Computed values

| Compound | Space group | Case | Theory | Remark | Result |
|---|---|---|---|---|---|
| ordered GaP₀.₇₅As₀.₂₅ | Cc | neutral O at an interstitial site (Oᵢ), 32-atom cell, from the pure elements | DFT-LDA | doubtful: it includes the strain energy of another functional's geometry | defect formation energy -1.78 eV |
| C2 N2 Nb3 Ti1 | I4/mmm | neutral Nb monovacancy (V_Nb) (next to 4 C and 2 N), 32-atom cell, from the pure elements | OFR2 | doubtful: it includes the strain energy of another functional's geometry | defect formation energy 3.34 eV |
| Ba1 Ca1 O6 Zn4 | C2/m | - | rigid-ion Morse (force field) | - | volume 12.2 Å³/atom |
| ScCo4Zn | F-43m | - | BEEF-vdW | - | density of states within about 0.4 eV of the Fermi level 1.107 states/eV per atom; spin polarisation near the Fermi level -62.49 %; largest spin moment on one atom 1.341 μB |